[transition-state theory on HSE06-D3(BJ)//r2SCAN+rVV10 with a ωB97M-V cluster correction] α-cristobalite SiO2(101) with 4.9 NH2 per nm², reaction N-H* + SiH(NMe2)3 → N-SiH(NMe2)2* + HNMe2 (first ligand exchange), 1.63 nm² cell (remark: r2SCAN+rVV10 missed its lab check on barriers; the surface is metastable, as it has a lower form): log10 k for the surface reaction of the adsorbed reactant (k in s⁻¹, 100 °C) = -9.4, log10 k for the surface reaction of the adsorbed reactant (k in s⁻¹, 200 °C) = -4.9, log10 k for the surface reaction of the adsorbed reactant (k in s⁻¹, 300 °C) = -2.0, log10 k for the surface reaction of the adsorbed reactant (k in s⁻¹, 400 °C) = 0.1